First-principles data

compound & symmetry & system & method & remark & result & lab value \\
\hline
TiV$_{3}$Co$_{4}$Si$_{4}$ & Pm & - & SevenNet-l3i5 (machine-learned potential) & - & volume per atom 12.3 Å3/atom & - \\
Ni$_{3}$Ga$_{4}$ & C2/m & - & GGA-PBEsol & - & lattice parameter a 11.44 Å; lattice parameter b 3.778 Å; c 4.752 Å; theoretical density 7.676 g cm⁻³; average nearest-neighbor distance 2.398 Å; angle between the a and c axes of the conventional cell 106.5 degrees & - \\
ordered Al$_{0.5}$Ga$_{0.5}$F$_{3}$ & P4/mmm & $\mathrm{Al_{i}}^{0}$ defect, periodic cell with 32 atoms & GGA-PBEsol & - & greatest distance moved by any host atom 0.179 Å & - \\
ordered W$_{0.5}$Mo$_{0.5}$Te$_{2}$ & P2$_{1}$/m & $\mathrm{Va_{Te}}^{0}$ defect (site 4 of 4), pure-element reservoirs, 24-atom supercell & r²SCAN+D3(BJ) & doubtful: it includes the strain energy of another functional's geometry & defect formation enthalpy ΔH$_{f}$ 2.05 eV & - \\
Zr$_{3}$CN & R$\bar{3}$ & $\mathrm{C_{i}}^{0}$ defect, periodic cell with 30 atoms & r²SCAN & - & greatest distance moved by any host atom 0.141 Å & - \\
HfO2 & P42/nmc & (100) surface, 5.4 Å film & PW91 & - & computed VBM–CBM gap 2.56 eV & bulk HfO2 (monoclinic, P21/c): band gap 6.0 eV (approximate) \\
monteponite (CdO) & - & (110) facet, film 15.2 angstroms in thickness & GGA-PBE & - & WF 4.96 eV & - \\
cubic PdSe$_{2}$ & - & $\mathrm{Te_{Se}}$ defect, 1 in every 16 substituted & GGA-PBE & - & substitutional energy -0.01 eV & - \\
double perovskite Ba$_{2}$MgWO$_{6}$ & - & $\mathrm{Va_{Ba}}^{0}$ defect, pure-element reservoirs, 30-atom supercell & BLYP & doubtful: it includes the strain energy of another functional's geometry & defect formation enthalpy ΔH$_{f}$ 8.70 eV & - \\
MgCd$_{4}$SSe$_{4}$(100) surface & Imm2 & film 8.5 angstroms in thickness & GGA-PBEsol & - & surface energy γ 0.38 J m⁻² & - \\
cubic Cs$_{2}$ZrI$_{6}$(111) surface & - & film 13.3 angstroms in thickness & GGA-PBEsol & - & electron affinity χ 3.79 eV & - \\
RuIr(11$\bar{2}$0) surface & P$\bar{6}$m2 & film 8.1 angstroms in thickness & GGA-PBEsol & - & density of states N(E) averaged over approximately E$_{F}$ ± 0.2 eV 1.525 states/eV per atom & - \\